Computed values

We ran DFT-r2SCAN on a Si dangling bond (backed by two N and one O) with Sb in place of the Si near the interface of SiO2 on Si3N4 (0.7 Å into the amorphous Si3N4 from interface 2) (remark: one site in one model; not checked against measurements) and found that its passivation reaction energy (negative if exothermic) exchanging atoms with rhombohedral Sb and Si (Fermi level at mid-gap of amorphous Si3N4) is 1.14 eV.
When a single Co adatom on Cu(111) with Si in a quarter of its top layer is calculated with DFT-PBEsol (remark: not checked against measurements; the added element's arrangement is assumed), the minimum activation energy for surface diffusion by hopping is 0.668 eV and the barrier for replacement of a surface-layer atom by the adatom (exchange process) is 0.969 eV.
We ran RPBE on C diffusion along the coincidence interface of Rh(111) with Ti-terminated TiN(111) (matched at 16:13 surface cells, rotated by 13.9°, TiN strained by -0.4% and -0.4%) (remark: the same calculation in r2SCAN missed its lab check; an idealized interface; metastable, as the host can rebuild around the defect) and found that its activation enthalpy of diffusion in the [-101] direction, including any defect formation enthalpy is 1.98 eV, its activation enthalpy of diffusion in the [1-21] direction, including any defect formation enthalpy is 1.98 eV, its activation energy in the easiest direction minus the bulk value is 0.44 eV and its activation enthalpy of s·δ·D_gb relative to volume diffusion, lowest-energy direction is -0.27 eV.
We ran a mean-field microkinetic model on rev-vdW-DF2 (worse than guessing on published processes) on NiSi2-on-NiSi2(111) thermal ALD (Si-terminated starting surface, Ni(CH2CHCH2)2 pulse then Si2H6 pulse) (doses: 10 Pa for 2 s then 100 Pa for 10 s, with 5 s purges) (remark: this model missed its lab check; growth from the precursor alone may be false; the model has no sink for the precursor's carbon, so any that stays limits growth; saturation is unsure, as dense layers rebuild the surface; unlimited, CVD-like growth from an endless supply of gas, off the film's composition, with solid C favoured) and found that its net number of Ni atoms deposited per unit area per cycle at 400 °C is 820 atoms/nm² and its net number of Si atoms deposited per unit area per cycle at 400 °C is 1100 atoms/nm².
When the aq. reaction producing SiH3Cl + SiH2Cl(SiH3) from Cl2 + SiH2(SiH3)2 (undissociated molecules at 1 mol/L in pure water, no explicit solvent) is calculated with DLPNO-CCSD(T)/CBS//B3LYP-D4 plus ωB97M-V/SMD solvation (remark: checked against only a few measurements), the ΔG_rxn at 25 °C is -352.6 kJ/mol.
We ran RPBE on r2SCAN+rVV10 geometries on a short-circuited metal-insulator-metal stack (metal: Pt(111), insulator: wurtzite AlN(0001)) (16 cation planes thick, fcc Pt strained to fit the film, abrupt single-domain model) (remark: the same calculation in r2SCAN+rVV10 missed its lab check; an electrode reconstructed; includes any change in the interface's bonding) and found that its Δφ_Bn on switching P from pointing toward the electrode to pointing away from it is 0.01 eV.
When the homogeneous gas-phase protolytic reaction between Ir(CH2CHCH2)(CO)3 and HCOOH producing Ir(HCOO)(CO)3 and CH3CHCH2 is calculated with r2SCAN-D4//ωB97X-D3(BJ) (remark: the same calculation in ωB97M-V missed its lab check on transition metals' reaction enthalpies), the heat of reaction ΔH at 298 K is -17.0 kJ/mol.
We ran transition-state theory on HSE06-D3(BJ)//r2SCAN+rVV10 on methylsilane adsorbed on a-SiO2 (4.1 OH/nm²) (1.45 nm² cell, gas at 10 Pa) (remark: not checked against measurements; one patch of a glass that a learned potential made; the slab has a lower form) and found that its log10 θ_mol,eq (fractional, non-reactive) at 250 °C is -5.8.